## amorphous SiOCN containing 11 atomic percent hydrogen (modeled as Si40O40N18C10H14), reaction Si-N + H2 → Si-H + H-N of one molecule with one Si-N bond, one site chosen for a low-lying TS, bond length 1.73 Å, attacked Si neighbors: 2 O + 1 N + 1 C, leaving N neighbors: 3 Si, angles to the bond: 107°, 135°
r2SCAN+rVV10 results
remark: barely checked against measurements; the glass is a bond-switching model; probably about 0.2 eV too low, to judge by coupled cluster on molecules; the highest of 2 saddles; the attacked bond doesn't fully break
transition-state energy relative to the gas-phase molecule and pristine glass: 2.02 eV
reaction barrier measured from the molecule's most stable state beside the bond: 2.14 eV

## reaction CF3CH=CHF(g) → CF3CCHF(g) + H(g), parent molecule: (E)-1,3,3,3-tetrafluoropropene
ωB97M-V//ωB97X-D3(BJ) results
remark: not checked against measurements
ΔE_diss(0 K): 5.01 eV

## non-crystalline In-Ga oxide of metal composition In:Ga = 3:1, O atom (of a hydroxyl; neighbours In at 2.17 Å (which has 6 O), Ga at 2.17 Å (6 O), In at 2.34 Å (5 O); H at 0.979 Å; 0.98 Å from the defect) at an O vacancy holding two H (charge +2; as one H on metal and a hydroxyl; the missing O was bonded to 3 In; nearest metals In at 1.8 Å, In at 2.2 Å, In at 2.3 Å, In at 3.7 Å and In at 3.7 Å)
r2SCAN results
remark: such values missed their lab check; a learned potential made the glass
C_Q(¹⁷O): -5.20 MHz
quadrupole asymmetry parameter η: 0.14

## non-crystalline In-Zn oxide of metal composition In:Zn = 5:1, O atom (bonded to 2 In and 1 Zn; 3.02 Å from the defect) at an O vacancy holding two H (charge +2; as one H on metal and a hydroxyl; the missing O was bonded to 4 In and 1 Zn; nearest metals Zn at 2.0 Å, In at 2.3 Å, In at 2.6 Å, In at 2.7 Å and In at 2.8 Å)
HSE06 on r2SCAN geometries results
remark: such values missed their lab check; a learned potential made the glass
C_Q(¹⁷O): 5.18 MHz

## Sn(NMe2)4 adsorbed on Ru(0001), with a full layer of H in fcc hollows, coverage 0.99 per nm², reacted: split into SnC6H18N3 (on Ru) and C2H7N (with H from the surface, unbound), 1 Sn-N bond opened
rev-vdW-DF2 results
remark: not checked against measurements; other products may be lower
E_ads for reactive adsorption from the gas phase (negative if exothermic): -2.04 eV

## monoclinic HfO2, C_O defect, charge -2, on the O site with 4 Hf at 2.14 to 2.25 Å, atom: C with 4 Hf at 2.10 to 2.15 Å and 2 O at 2.63 to 2.68 Å, part of the defect
r2SCAN ΔSCF results
remark: such values missed their lab check
C 1s XPS chemical shift vs. interstitial C (q = +4): -12.43 eV
initial-state C 1s binding-energy shift with respect to the C interstitial with charge +4: -10.94 eV
final-state component of the C 1s CLS (vs. C_i with q = +4): -1.49 eV

## amorphous Ta2O5 with 4.7 OH per nm², reaction O-H* + MoCl5 → O-MoCl4* + HCl, 1.27 nm² cell
r2SCAN+rVV10 results
remark: this method missed its lab check on barriers; a higher saddle may lie on the way; one patch of a glass that a learned potential made; other bonds change too; the slab has a lower form
ETS − E(separated reactants): -2.14 eV

## Al(CH3)3Br* dissociation to Al(CH3)2Br* + CH3* on Al3Ta(110)-Al
harmonic transition-state theory on r2SCAN+rVV10//rev-vdW-DF2 results
remark: the same calculation in rev-vdW-DF2 missed its lab check on barriers
log10(kf/s⁻¹) at 200 °C: 8.0
log10(kf/s⁻¹) at 300 °C: 8.9
log10(kf/s⁻¹) at 400 °C: 9.5
log10 of the reverse reaction rate per site in s⁻¹ at unit coverages and 300 °C: 2.9

## non-crystalline In–Ga–Zn oxide with [In]:[Ga]:[Zn] = 1:1:2, O atom (bonded to 4 Zn; 3.18 Å from the defect) at an O vacancy (charge 0; the missing O was bonded to 2 Ga and 1 Zn; nearest metals Ga at 1.6 Å, Ga at 1.6 Å, Zn at 2.4 Å, Zn at 3.2 Å and Zn at 3.6 Å)
r2SCAN results
remark: such values missed their lab check; a learned potential made the glass
C_Q(¹⁷O): -2.64 MHz
quadrupole asymmetry parameter η: 0.63

## rutile TiO2 with 2 Ga_Ti and 1 V_O per 8-f.u. cell, coherent (101) epitaxy on IrO2, most stable of the configurations tested, P1, ideal rutile setting, single-domain state at 0 K, strain held fixed
LDA results
remark: the same calculation in r2SCAN+rVV10 missed its lab check; for one orientation of the dopants; undoped rutile TiO2 comes out much too soft
mean static relative permittivity: 80.8
out-of-plane ε(0): 76.0
static dielectric constant ε0 in the a direction: 107
static dielectric constant along b: 83.2
static dielectric constant along c: 51.8

## RuO4 in P-43n
rev-vdW-DF2 results
minimum O-O distance: 2.769 Å
shortest oxygen-ruthenium distance: 1.697 Å

## adsorbate-free W(110), surface W atom (bonded to 10 W, and to S of the adsorbate; 0.1 Å above the adsorbate-free surface's top heavy atom; one of 2 alike) beside the adsorbed product of the step EtSH → SEt* + H* (EtSH dissociates at a bond to H), θ = 0.88 nm⁻²
r2SCAN ΔSCF on r2SCAN+rVV10 geometries results
remark: its lab check passed, but had no case like this; the product may have lower forms
EB(W 4f7/2) (EF = 0, calibrated to one experimental line): 31.17 eV
W 4f7/2 relative binding energy (substrate line set to zero): -0.22 eV
ΔBE_initial(W 4f7/2) vs. substrate peak: -0.08 eV
W 4f7/2 XPS shift due to final-state effects, measured from the substrate's own peak: -0.14 eV

## low-density amorphous InGaZnO4 (5.53 g/cm³), O atom (of a hydroxyl; neighbours Ga at 1.95 Å (which has 4 O), Ga at 2.17 Å (5 O), Zn at 2.20 Å (5 O); H at 0.976 Å; 0.98 Å from the defect) at interstitial H (charge +1; as a hydroxyl; nearest metals Ga at 2.4 Å, Ga at 2.6 Å, Zn at 2.6 Å, Zn at 2.9 Å and Ga at 3.0 Å)
r2SCAN results
remark: not checked against measurements; a learned potential made the glass; without the cell's charged background, about 0.2 eV higher per unit of positive charge; with the core hole its sign may differ
O 1s binding energy shift in the initial-state approximation, relative to the O mean in the pristine film: 1.37 eV
initial-state contribution to the O 1s binding energy shift, referenced to the same atom with no defect present: 1.73 eV

## 5-atom Rh cluster on a single sheet of h-BN, not reacted with the substrate
PBEsol results
remark: the same calculation in r2SCAN+rVV10 missed its lab check
energy of the heaped or upright form less the flat-lying form: -2.13 eV

## one Mo atom on free-standing monolayer 1T-HfSe2 with two Se vacancies, one in each face and as close as they can be, where it lands
r2SCAN+rVV10 results
remark: this method missed its lab check
atom-to-midplane distance of the sheet: 1.80 Å

## CoSi in P213, Mn on Si's site
r2SCAN results
defect relaxation volume (216-site supercell): 4.7 Å³
distance from the point-defect atom to the closest cobalt atom: 2.40 Å
Bader charge of the Mn defect atom: 0.68 e
on-site magnetic moment of the Mn point defect, component along the net moment of the supercell: 3.46 μB

## gaseous TiCl2(SMe), name: dichloro(methanethiolato)titanium
ωB97M-V//ωB97X-D3(BJ) results
remark: not checked against measurements
adiabatic electron affinity (EA_a): 1.98 eV

## H_i defect in amorphous In-Ga-Zn oxide, cation ratio In:Ga:Zn = 4:1:1, realization no. 6 of the 174-atom cell
DD-PBE0 + transition-state theory with r2SCAN prefactors results
remark: a learned potential made the glass; the activation energy is too high, to judge by measurements
log10 of the defect diffusion coefficient in cm²/s for charge state +1 at 100 °C: -22.5
log10 of the defect diffusion coefficient in cm²/s for charge state +1 at 200 °C: -17.7
log10 of the defect diffusion coefficient in cm²/s for charge state +1 at 300 °C: -14.6
log10 of the defect diffusion coefficient in cm²/s for charge state +1 at 400 °C: -12.4

## antipolar orthorhombic (Pbca) ZrO2 doped with 6.25 cat.% Y, charge-compensated by oxygen vacancies on 1.56% of the O sites, -3% biaxial strain relative to the polar phase's (001) plane, lowest-energy orientation for this phase, one Zr30Y2O63 SQS cell
PBEsol results
remark: not checked against measurements
ΔE vs. polar Pca21 film: -75.6 meV per formula unit

## calcium- and fluorine-doped TiO2 anatase (1 Ca in place of titanium and 2 F in place of oxygen in 8 formula units), energetically most favorable arrangement found, stress-free cell (P-42m), referred to ideal anatase axes with a ≤ b, mechanically clamped single-domain response at 0 K
r2SCAN+rVV10 with PBEsol's Born charges and ε∞ results
remark: this method missed its lab check
mean static relative permittivity: 36.3
static dielectric constant ε0 in the a direction: 44.0
static dielectric constant along b: 44.0
static dielectric constant along c: 20.7

## InP, Pd_i defect
DD-RSH-CAM results
remark: a lower state may be missing; less sure for a partly filled d or f shell; this method missed its lab check
donor level (+1/0) above Ev: 0.18 eV
donor level (+1/0) below Ec: 1.27 eV

## the gas-phase dissociative ionization e⁻ + CH2=CMeCOOMe → CH3C(CH2)C(O)OCH2 + H⁺ + 2 e⁻, parent molecule: methyl methacrylate
r2SCAN-D4//ωB97X-D3(BJ) results
remark: a structure keeps a stray imaginary mode
Eth (thermochemical, 0 K): 17.54 eV

## monoclinic HfO2 (P21/c) alloyed with Ce at 6.25% of the metal sites, +3% biaxial strain relative to the polar phase's (001) plane, lowest-energy orientation for this phase, one Hf30Ce2O64 SQS cell
HSE06 on r2SCAN+rVV10 geometries results
remark: not checked against measurements
calculated bandgap (counting any defect levels): 4.0 eV

## gaseous BH(NEtMe), name: (ethylmethylamido)hydridoboron
binary-encounter-Bethe (BEB) theory on Hartree-Fock orbitals with an ωB97M-V threshold results
remark: not checked against measurements
8 eV total electron ionisation (EI) cross-section: 0.110 Å²
10 eV total electron ionisation (EI) cross-section: 0.443 Å²
12 eV total electron ionisation (EI) cross-section: 0.879 Å²
15 eV total electron ionisation (EI) cross-section: 1.76 Å²
20 eV total electron ionisation (EI) cross-section: 4.32 Å²
30 eV total electron ionisation (EI) cross-section: 8.33 Å²